When a single Ge adatom on Rh(110) is calculated with transition-state theory on RPBE with PBEsol's prefactor (remark: the same calculation in r2SCAN+rVV10 missed its lab check on barriers; the prefactor is assumed, and may be tenfold off), the rate per path of exchange with a surface atom (25 °C) is 0.46 s⁻¹, the rate per path of exchange with a surface atom (100 °C) is 160 s⁻¹, the rate per path of exchange with a surface atom (250 °C) is 120000 s⁻¹ and the rate per path of exchange with a surface atom (400 °C) is 4.8e+06 s⁻¹.
When an isolated Co adatom on Cu(111) with 25% Cr in the top layer is calculated with transition-state theory on r2SCAN+rVV10 with PBEsol's prefactor (remark: not checked against measurements; functionals disagree on its spin; the added element's arrangement is assumed; the prefactor is assumed, and may be tenfold off), the rate per path of exchange with a surface atom (25 °C) is 0.014 s⁻¹, the rate per path of exchange with a surface atom (100 °C) is 9.1 s⁻¹, the rate per path of exchange with a surface atom (250 °C) is 14000 s⁻¹ and the rate per path of exchange with a surface atom (400 °C) is 830000 s⁻¹.
When a single Cu adatom on Au(111) under 3% of biaxial tension is calculated with transition-state theory on PBEsol with r2SCAN+rVV10's prefactor (remark: not checked against measurements; the prefactor is assumed, and may be tenfold off), the rate per path of exchange with a surface atom (25 °C) is 340 s⁻¹, the rate per path of exchange with a surface atom (100 °C) is 34000 s⁻¹, the rate per path of exchange with a surface atom (250 °C) is 6.5e+06 s⁻¹ and the rate per path of exchange with a surface atom (400 °C) is 1.2e+08 s⁻¹.
We ran transition-state theory on r2SCAN+rVV10 with PBEsol's prefactor on a single Pd adatom on Mo(100) (remark: this method missed its lab check on barriers; probably depends on the cell's size; the slab's magnetism may be an artefact; the prefactor is assumed, and may be tenfold off) and found that its rate per path of exchange with a surface atom (25 °C) is 4.7e-07 s⁻¹, its rate per path of exchange with a surface atom (100 °C) is 0.0027 s⁻¹, its rate per path of exchange with a surface atom (250 °C) is 54 s⁻¹ and its rate per path of exchange with a surface atom (400 °C) is 13000 s⁻¹.